1. RbScAu$_{2}$Sb$_{2}$ (space group P$\bar{3}$m1): r2SCAN+rVV10 R at λ = 450 nm 36 %, R at λ = 550 nm 49 %, R at λ = 633 nm 47 %, R at λ = 650 nm 45 %
2. V$_{3}$Mo$_{2}$Ru (space group Cmmm): r²SCAN R at λ = 450 nm 58 %, R at λ = 550 nm 60 %, R at λ = 633 nm 62 %, R at λ = 650 nm 62 %
3. Sc$_{4}$Pt$_{3}$Au (space group R$\bar{3}$m): r²SCAN R at λ = 450 nm 18 %, R at λ = 550 nm 45 %, R at λ = 633 nm 62 %, R at λ = 650 nm 64 %
4. Ba$_{2}$Au$_{3}$ZnGa$_{4}$ (space group P$\bar{4}$m2): r²SCAN R at λ = 450 nm 59 %, R at λ = 550 nm 65 %, R at λ = 633 nm 65 %, R at λ = 650 nm 65 %